PBEsol predicts that Zr2Ti2CoPt in C2/m (+2% biaxial strain in the (100) plane, other dimensions held) has a nearest-neighbor distance averaged over all atoms of 2.691 angstrom, a distance from cobalt to the closest atom in its first coordination shell of 2.567 angstrom and a distance from Co to its farthest first-shell neighbor of 2.689 angstrom.
LDA gives TiN (at the lattice parameters of ZrN) a nearest-neighbor distance averaged over all atoms of 2.265 angstrom and a ⟨dNN⟩ (Ti site, 6-fold coordination) of 2.265 angstrom.
LDA gives a two-dimensional (2D) nanosheet of GeAs2STe3 (at the lattice parameters of GeSb2STe3) a nearest-neighbor distance averaged over all atoms of 2.756 angstrom, a thickness excluding van der Waals radii of 9.393 angstrom and a mean distance between the As site and its first-shell neighbors of 2.794 angstrom.
PBE gives B2 CoAl in Pm-3m (+1% biaxial strain in the (110) plane, other dimensions held) a nearest-neighbor distance averaged over all atoms of 2.478 angstrom, a distance from aluminum to the closest atom in its first coordination shell of 2.478 angstrom and a distance from Al to its farthest first-shell neighbor of 2.495 angstrom.
LDA predicts that AlTaO4 in No. 7 (at the lattice parameters of ScTaO4) has a nearest-neighbor distance averaged over all atoms of 1.922 angstrom and a ⟨dNN⟩ (Al site, 7-fold coordination) of 2.118 angstrom.
PBE predicts that rock-salt EuS (+1.6% [111] uniaxial strain, lateral dimensions fixed) has a nearest-neighbor distance averaged over all atoms of 2.933 angstrom, a distance from europium to the closest atom in its first coordination shell of 2.933 angstrom and a distance from Eu to its farthest first-shell neighbor of 2.933 angstrom.
r2SCAN predicts that β-Ti3Au in Pm-3n (+1.6% biaxial strain in the (001) plane, other dimensions held) has a nearest-neighbor distance averaged over all atoms of 2.637 angstrom, a distance from titanium to the closest atom in its first coordination shell of 2.544 angstrom and a distance from Ti to its farthest first-shell neighbor of 3.159 angstrom.
PBEsol predicts that a two-dimensional (2D) nanosheet of NaBiCl4 (strained +2% along both in-plane axes) has a nearest-neighbor distance averaged over all atoms of 2.719 angstrom, a thickness excluding van der Waals radii of 3.039 angstrom, a distance from chlorine to the closest atom in its first coordination shell of 2.666 angstrom and a distance from Cl to its farthest first-shell neighbor of 3.036 angstrom.
PBEsol gives TaHfC2 in No. 166 (at the lattice parameters of TaNbC2) a nearest-neighbor distance averaged over all atoms of 2.208 angstrom and a ⟨dNN⟩ (Hf site, 6-fold coordination) of 2.249 angstrom.
r2SCAN predicts that TaNbO5 in C2/m (-3.6% uniaxial strain along [010], other dimensions held) has a nearest-neighbor distance averaged over all atoms of 1.885 angstrom, a distance from tantalum to the closest atom in its first coordination shell of 1.888 angstrom and a distance from Ta to its farthest first-shell neighbor of 2.168 angstrom.
PBEsol gives Bi2TiAlO6 in P4/mmm (on the lattice of Gd2TiAlO6) a nearest-neighbor distance averaged over all atoms of 2.034 angstrom and a ⟨dNN⟩ (Bi site, 12-fold coordination) of 2.678 angstrom.
PBE+D3(BJ) predicts that SrPbF4 in No. 129 (at the lattice parameters of BaPbF4) has a nearest-neighbor distance averaged over all atoms of 2.365 angstrom and a ⟨dNN⟩ (Sr site, 4-fold coordination) of 2.530 angstrom.
PBEsol gives Ni2AlAs in Pmc21 (+3% biaxial strain in the (100) plane, other dimensions held) a nearest-neighbor distance averaged over all atoms of 2.370 angstrom, a distance from aluminum to the closest atom in its first coordination shell of 2.412 angstrom and a distance from Al to its farthest first-shell neighbor of 2.548 angstrom.
PBE predicts that a two-dimensional (2D) nanosheet of Cu2WS2Se2 (strained +0.8% along both in-plane axes) has a nearest-neighbor distance averaged over all atoms of 2.306 angstrom, a thickness excluding van der Waals radii of 2.701 angstrom, a distance from selenium to the closest atom in its first coordination shell of 2.381 angstrom and a distance from Se to its farthest first-shell neighbor of 2.469 angstrom.
PBEsol gives TaW3C2 in No. 194 (-2.25% equibiaxial strain in (10-10), other strain components zero) a nearest-neighbor distance averaged over all atoms of 2.208 angstrom, a distance from carbon to the closest atom in its first coordination shell of 2.066 angstrom and a distance from C to its farthest first-shell neighbor of 2.157 angstrom.
PBE gives Zr2TiNiSi4 in No. 6 (-4.5% equibiaxial strain in (100), other strain components zero) a nearest-neighbor distance averaged over all atoms of 2.445 angstrom, a distance from nickel to the closest atom in its first coordination shell of 2.345 angstrom and a distance from Ni to its farthest first-shell neighbor of 2.412 angstrom.